DFT results

Calculations on the tetragonal ZnLiFrPo$_{2}$ (100) surface in I$\bar{4}$m2, #119 (film thickness 9.1 Å) with r²SCAN yield a surface energy of 0.3 J/m².